Crystal; System; Method; Remark; Result
a-SiO2 with Si-CH3 species at an areal density of 4.1 nm⁻²; etch step (*O)3Si(CH3) + HF(g) → (*O)3SiF + CH4(g) (HF replacing CH3), at the Si that starts bonded to O at 1.61, O at 1.64, O at 1.66 and C at 1.84 Å, whose 1.84 Å bond breaks, 1.45 nm² cell; transition-state theory on RPBE//r2SCAN+rVV10; "r2SCAN+rVV10 missed its lab check on barriers; may include the release of crowding strain; one patch of a glass that a learned potential made; one site of one small amorphous model"; "log10 of the rate of crossing the barrier in s⁻¹ (from the gas at 1 Torr, per free site, 25 °C) -28.3; log10 of the rate of crossing the barrier in s⁻¹ (from the gas at 1 Torr, per free site, 250 °C) -15.1; log10 of the rate of crossing the barrier in s⁻¹ (from the gas at 1 Torr, per free site, 600 °C) -8.0; log10 of the rate constant of crossing the barrier in s⁻¹ (from the adsorbed state, 25 °C) -22.1; log10 of the rate constant of crossing the barrier in s⁻¹ (from the adsorbed state, 250 °C) -7.7"
otherwise H-passivated Ge(110) surface; reaction GeH4(g) → GeH3* + H* (dissociative adsorption) at two bonded surface atoms (bare Ge and bare Ge), 1.36 nm² cell; transition-state theory on HSE06-D3(BJ)//r2SCAN+rVV10 with a CCSD(T) cluster correction; r2SCAN+rVV10 missed its lab check on barriers; "log10 of the rate of crossing the barrier in s⁻¹ (from the gas at 1 Torr, per free site, 300 °C) -2.7; log10 of the rate of crossing the barrier in s⁻¹ (from the gas at 1 Torr, per free site, 400 °C) -1.8; log10 of the rate of crossing the barrier in s⁻¹ (from the gas at 1 Torr, per free site, 500 °C) -1.2; log10 of the rate constant of crossing the barrier in s⁻¹ (from the adsorbed state, 300 °C) 4.0; log10 of the rate constant of crossing the barrier in s⁻¹ (from the adsorbed state, 400 °C) 5.2; log10 of the rate constant of crossing the barrier in s⁻¹ (from the adsorbed state, 500 °C) 6.1"
HfF4(100) carrying one additional HfF4 formula unit; ligand transfer F* + SiCl2(CH3)2 → Cl* + SiFCl(CH3)2, which hands Cl to the added Hf atom (originally bonded to 6 F), 1.52 nm² cell; transition-state theory on rev-vdW-DF2//r2SCAN+rVV10; r2SCAN+rVV10 missed its lab check on barriers; "log10 of the rate of crossing the barrier in s⁻¹ (from the gas at 1 Torr, per free site, 150 °C) -2.4; log10 of the rate of crossing the barrier in s⁻¹ (from the gas at 1 Torr, per free site, 250 °C) -2.0; log10 of the rate of crossing the barrier in s⁻¹ (from the gas at 1 Torr, per free site, 350 °C) -1.7; log10 of the rate constant of crossing the barrier in s⁻¹ (from the adsorbed state, 150 °C) 4.3; log10 of the rate constant of crossing the barrier in s⁻¹ (from the adsorbed state, 250 °C) 5.8; log10 of the rate constant of crossing the barrier in s⁻¹ (from the adsorbed state, 350 °C) 6.8"
otherwise H-covered Si(001)-2×1; "reaction AsH3(g) → AsH2* + H* (dissociative adsorption; AsH2 goes to the Si atom and H to the Ge atom) at the two atoms of one dimer (bare Si and bare Ge), 2.36 nm² cell"; transition-state theory on ωB97M-V//r2SCAN+rVV10; r2SCAN+rVV10 missed its lab check on barriers; "log10 of the rate of crossing the barrier in s⁻¹ (from the gas at 1 Torr, per free site, 400 °C) 2.8; log10 of the rate of crossing the barrier in s⁻¹ (from the gas at 1 Torr, per free site, 600 °C) 2.7; log10 of the rate of crossing the barrier in s⁻¹ (from the gas at 1 Torr, per free site, 800 °C) 2.7; log10 of the rate of crossing the barrier in s⁻¹ (from the gas at 1 Torr, per free site, 1000 °C) 2.8; log10 of the rate constant of crossing the barrier in s⁻¹ (from the adsorbed state, 400 °C) 6.8; log10 of the rate constant of crossing the barrier in s⁻¹ (from the adsorbed state, 600 °C) 8.1"